First-principles data

[HSE06 with spin–orbit coupling] Tl2Pt2O7 in Fd-3m, cubic, electrons as charge carriers: Seebeck coefficient α for a doping density of 1e+18/cm³ at 900 K = -538 uV/K, Seebeck coefficient α for a doping density of 1e+19/cm³ at 900 K = -342 uV/K, Seebeck coefficient α for a doping density of 1e+20/cm³ at 900 K = -161 uV/K
[HSE06 with spin–orbit coupling] BaCaPb in Pnma, electrons: Seebeck coefficient α for a doping density of 1e+18/cm³ at 900 K = -113 uV/K, Seebeck coefficient α for a doping density of 1e+19/cm³ at 900 K = -187 uV/K, Seebeck coefficient α for a doping density of 1e+20/cm³ at 900 K = -181 uV/K, Seebeck coefficient α for a doping density of 1e+21/cm³ at 900 K = -96 uV/K
[r2SCAN with spin–orbit coupling] uranyl selenite in P21/m, monoclinic, free holes: Seebeck coefficient α for a doping density of 1e+18/cm³ at 900 K = 782 uV/K, Seebeck coefficient α for a doping density of 1e+19/cm³ at 900 K = 584 uV/K, Seebeck coefficient α for a doping density of 1e+20/cm³ at 900 K = 386 uV/K, Seebeck coefficient α for a doping density of 1e+21/cm³ at 900 K = 194 uV/K
[HSE06 with spin–orbit coupling] YHSe in P-6m2, electrons: Seebeck coefficient α for a doping density of 1e+18/cm³ at 900 K = -486 uV/K, Seebeck coefficient α for a doping density of 1e+19/cm³ at 900 K = -292 uV/K, Seebeck coefficient α for a doping density of 1e+20/cm³ at 900 K = -141 uV/K
[HSE06 with spin–orbit coupling] ordered Hf0.75Ti0.25O2 in P-1, triclinic, electrons as charge carriers (remark: The electrons are so heavy that they may hop rather than move in bands, which the calculation assumes): Seebeck coefficient α for a doping density of 1e+18/cm³ at 900 K = -844 uV/K, Seebeck coefficient α for a doping density of 1e+19/cm³ at 900 K = -645 uV/K, Seebeck coefficient α for a doping density of 1e+20/cm³ at 900 K = -447 uV/K, Seebeck coefficient α for a doping density of 1e+21/cm³ at 900 K = -248 uV/K
[r2SCAN with spin–orbit coupling] InAlO3 in R-3, holes: Seebeck coefficient α for a doping density of 1e+18/cm³ at 900 K = 891 uV/K, Seebeck coefficient α for a doping density of 1e+19/cm³ at 900 K = 693 uV/K, Seebeck coefficient α for a doping density of 1e+20/cm³ at 900 K = 495 uV/K, Seebeck coefficient α for a doping density of 1e+21/cm³ at 900 K = 298 uV/K
[HSE06 with spin–orbit coupling] cesium uranyl bromide in P21/c, monoclinic, electrons as charge carriers (remark: The electrons are so heavy that they may hop rather than move in bands, which the calculation assumes): Seebeck coefficient α for a doping density of 1e+18/cm³ at 900 K = -770 uV/K, Seebeck coefficient α for a doping density of 1e+19/cm³ at 900 K = -572 uV/K, Seebeck coefficient α for a doping density of 1e+20/cm³ at 900 K = -372 uV/K, Seebeck coefficient α for a doping density of 1e+21/cm³ at 900 K = -165 uV/K
[r2SCAN with spin–orbit coupling] Ba2LaZn2TaO8 in P4/mmm, electrons (remark: The undoped crystal's own electrons and holes change the coefficient by 10 μV/K or more up to 10¹⁸ per cm³ at 300 K, up to 10¹⁹ at 600 K and up to 10²⁰ at 900 K, and the second set's often at heavier doping and lower temperature too. Those values hang on the gap, and on giving electrons and holes the same relaxation time. r2SCAN usually makes a gap too narrow. HSE06 gives these bands a gap of 1.27 eV): Seebeck coefficient α for a doping density of 1e+18/cm³ at 900 K = -47 uV/K, Seebeck coefficient α for a doping density of 1e+19/cm³ at 900 K = -83 uV/K, Seebeck coefficient α for a doping density of 1e+20/cm³ at 900 K = -143 uV/K
[HSE06 with spin–orbit coupling] Sr2GaNbO6 in I4/m, tetragonal, electrons as charge carriers: Seebeck coefficient α for a doping density of 1e+18/cm³ at 900 K = -832 uV/K, Seebeck coefficient α for a doping density of 1e+19/cm³ at 900 K = -634 uV/K, Seebeck coefficient α for a doping density of 1e+20/cm³ at 900 K = -436 uV/K, Seebeck coefficient α for a doping density of 1e+21/cm³ at 900 K = -242 uV/K
[HSE06 with spin–orbit coupling] KSrAsO4·8H2O in I41md, tetragonal, free holes (remark: The holes are so heavy that they may hop rather than move in bands, which the calculation assumes): Seebeck coefficient α for a doping density of 1e+18/cm³ at 900 K = 829 uV/K, Seebeck coefficient α for a doping density of 1e+19/cm³ at 900 K = 631 uV/K, Seebeck coefficient α for a doping density of 1e+20/cm³ at 900 K = 432 uV/K, Seebeck coefficient α for a doping density of 1e+21/cm³ at 900 K = 232 uV/K
[r2SCAN with spin–orbit coupling] Cu2HgSiTe2Se2 in C2, monoclinic, electrons as charge carriers (remark: The undoped crystal's own electrons and holes change the coefficient by 10 μV/K or more up to 10¹⁸ per cm³ at 600 K and up to 10¹⁹ at 900 K, and the second set's often at heavier doping and lower temperature too. Those values hang on the gap, and on giving electrons and holes the same relaxation time. r2SCAN usually makes a gap too narrow. HSE06 gives these bands a gap of 0.76 eV): Seebeck coefficient α for a doping density of 1e+18/cm³ at 900 K = -145 uV/K, Seebeck coefficient α for a doping density of 1e+19/cm³ at 900 K = -208 uV/K, Seebeck coefficient α for a doping density of 1e+20/cm³ at 900 K = -149 uV/K
[r2SCAN with spin–orbit coupling] 2H-calcium digermanide, electrons as charge carriers (remark: The undoped crystal's own electrons and holes change the coefficient by 10 μV/K or more up to 10²¹ per cm³ at 300 K, up to 10²¹ at 600 K and up to 10²¹ at 900 K, and the second set's often at heavier doping and lower temperature too. Those values hang on the overlap, and on giving electrons and holes the same relaxation time. r2SCAN can close a real gap. HSE06 gives these bands no gap): Seebeck coefficient α for a doping density of 1e+18/cm³ at 900 K = -78 uV/K, Seebeck coefficient α for a doping density of 1e+19/cm³ at 900 K = -79 uV/K, Seebeck coefficient α for a doping density of 1e+20/cm³ at 900 K = -87 uV/K, Seebeck coefficient α for a doping density of 1e+21/cm³ at 900 K = -91 uV/K